At the CCSD(T)//PBE0-D3(BJ) level, the gas-phase reaction SnCl3(NCO) → SnCl3 + NCO (remark: not checked against measurements) shows a bond dissociation enthalpy at 298 K of 345.4 kJ/mol. At the PBE0-D3(BJ) level, the gas-phase reaction SnMe(OMe)3 → SnMe(OMe)2 + OMe (remark: not checked against measurements) shows a bond dissociation enthalpy at 298 K of 299.4 kJ/mol and a reaction entropy at 298 K and 1 bar of 190 J/(mol K). According to r2SCAN-D4//PBE0-D3(BJ), the gas-phase reaction Mo(CO)5(PH3) → Mo(CO)5 + PH3 (remark: this method missed its lab check) has a bond dissociation enthalpy at 298 K of 135.6 kJ/mol. According to ωB97M-V//PBE0-D3(BJ), the gas-phase reaction HfCl4(SMe2) → HfCl4 + Me2S (remark: not checked against measurements) has a bond dissociation enthalpy at 298 K of 74.9 kJ/mol, a Gibbs energy of reaction at 298 K and 1 bar of 29 kJ/mol, a Gibbs energy of reaction at 500 K and 1 bar of -3 kJ/mol and a Gibbs energy of reaction at 700 K and 1 bar of -34 kJ/mol. At the PBE0-D3(BJ) level, the gas-phase reaction SbMe2(tBu) → SbMe2 + tBu shows a bond dissociation enthalpy at 298 K of 200.6 kJ/mol and a reaction entropy at 298 K and 1 bar of 196 J/(mol K). At the r2SCAN-D4//PBE0-D3(BJ) level, the gas-phase reaction InMe2(SMe) → InMe2 + SMe (remark: not checked against measurements) shows a bond dissociation enthalpy at 298 K of 291.8 kJ/mol. At the r2SCAN-D4//PBE0-D3(BJ) level, the gas-phase reaction AlMeCl2(NH2Me) → AlMeCl2 + MeNH2 (remark: this method missed its lab check) shows a bond dissociation enthalpy at 298 K of 150.6 kJ/mol. At the ωB97M-V//PBE0-D3(BJ) level, the gas-phase reaction SrBr2 → SrBr + Br (remark: not checked against measurements) shows a bond dissociation enthalpy at 298 K of 417.8 kJ/mol, a Gibbs energy of reaction at 298 K and 1 bar of 385 kJ/mol, a Gibbs energy of reaction at 500 K and 1 bar of 361 kJ/mol and a Gibbs energy of reaction at 700 K and 1 bar of 338 kJ/mol. At the CCSD(T)//PBE0-D3(BJ) level, the gas-phase reaction GeMe3Br → GeMe3 + Br shows a bond dissociation enthalpy at 298 K of 378.1 kJ/mol. According to PBE0-D3(BJ), the gas-phase reaction SiCl3(NHEt) → SiCl3 + NHEt (remark: not checked against measurements) has a bond dissociation enthalpy at 298 K of 413.5 kJ/mol and a reaction entropy at 298 K and 1 bar of 176 J/(mol K). At the r2SCAN-D4//PBE0-D3(BJ) level, the gas-phase reaction SiH2Br2 → SiH2Br + Br shows a bond dissociation enthalpy at 298 K of 373.9 kJ/mol. According to PBE0-D3(BJ), the gas-phase reaction SiCl4(SMe2) → SiCl4 + Me2S (remark: not checked against measurements; a ligand is only loosely held) has a bond dissociation enthalpy at 298 K of 11.9 kJ/mol and a reaction entropy at 298 K and 1 bar of 124 J/(mol K). At the PBE0-D3(BJ) level, the gas-phase reaction MgCl(OMe) → MgCl + OMe (remark: not checked against measurements) shows a bond dissociation enthalpy at 298 K of 361.3 kJ/mol and a reaction entropy at 298 K and 1 bar of 151 J/(mol K). At the PBE0-D3(BJ) level, the gas-phase reaction HfEtCl3 → HfCl3 + Et (remark: not checked against measurements) shows a bond dissociation enthalpy at 298 K of 293.8 kJ/mol and a reaction entropy at 298 K and 1 bar of 173 J/(mol K). At the ωB97M(2)//PBE0-D3(BJ) level, the gas-phase reaction IrCp(CO)(N2) → IrCp(N2) + CO (remark: not checked against measurements) shows a bond dissociation enthalpy at 298 K of 280.8 kJ/mol. According to PBE0-D3(BJ), the gas-phase reaction YCp2F → YCp2 + F (remark: not checked against measurements) has a bond dissociation enthalpy at 298 K of 645.5 kJ/mol and a reaction entropy at 298 K and 1 bar of 126 J/(mol K).